DFT results

gaseous HfCl2(O2CH), name: dichloro(formato)hafnium by ωB97M-V//ωB97X-D3(BJ) (remark: not checked against measurements) => electron affinity (adiabatic) 1.19 eV
baddeleyite-type HfO<sub>2</sub>, tantalum interstitial defect, N↑ − N↓ equivalent to 1 μB at q = -2 and 0 μB at q = -3 by DD-r²SCAN (remark: one charge is never the lowest (negative U); such values missed their lab check) => energy released on relaxing charge state -2 from the equilibrium geometry of charge state -3 to its own 0.71 eV, S<sub>HR</sub> in charge state -2, from the geometry of charge state -3 30, effective phonon energy ħΩ in charge state -2, along the -2/-3 configuration coordinate 16 meV, energy released on relaxing charge state -3 from the equilibrium geometry of charge state -2 to its own 0.96 eV, S<sub>HR</sub> in charge state -3, from the geometry of charge state -2 44, effective phonon energy ħΩ in charge state -3, along the -2/-3 configuration coordinate 17 meV
Si(001) with an overlayer of SiO<sub>2</sub> (model 3), O atom (bonded to 2 Si at 1.62 to 1.64 Å with an angle of 132°; 3.9 Å from the defect's centre; 1.7 Å into the Si from the interface) at a regular Si-Si bond with added H (charge -1; 0.5 Å into the Si from the interface) in a stack by PBEsol ΔSCF on HSE06 geometries (remark: atoms' shifts narrowly missed their lab check; one small model of the interface; the passivant doesn't stay bonded at the defect; the named bond stays whole, and another breaks; includes this model's interface dipole) => E<sub>B</sub> − ⟨E<sub>B</sub>⟩ for O 1s (average taken inside the amorphous SiO<sub>2</sub> without the defect) -1.80 eV, initial-state contribution to the O 1s core-level shift relative to the mean line position inside defect-free amorphous SiO<sub>2</sub> -0.47 eV, total minus initial-state O 1s BE shift, both measured from the mean line inside the amorphous SiO<sub>2</sub> with the defect absent -1.33 eV
Si–N bond cleavage in the silicon oxynitride cluster model Si(OSiH<sub>3</sub>)<sub>2</sub>(OH)-NHSiH<sub>3</sub> by HF<sub>2</sub>⁻ in aqueous solution, 3 extra explicit H2O, [etchant] = 1 M, associative pathway by PBE0-D3(BJ)/SMD//B3LYP-D4 (remark: this method missed its lab check; a lower path may exist; ωB97M-V's Si-N barriers are far below those from measured etch rates) => Gibbs free energy of activation ΔG‡ at 25 °C for the greatest climb from the reactants or any previously reached minimum 64.3 kJ/mol, per-bond log10 TST rate (rate in s⁻¹) for 1 M etchant at T = 25 °C 1.5